First-principles data

otherwise H-saturated Si(110) surface, band of the bend of SiH bonded to two Cl and Ge (the higher in wavenumber of 2 such; one mode per cell) at the reacting site after the step SiHCl3(g) → SiHCl2* + Cl* (at two bonded surface atoms (bare Ge and bare Ge)), A_cell = 1.3 nm² / r2SCAN+rVV10 (remark: not checked against measurements; the product may have lower forms) / IR band intensity per simulation cell (electric field along the surface normal) 0.8 km/mol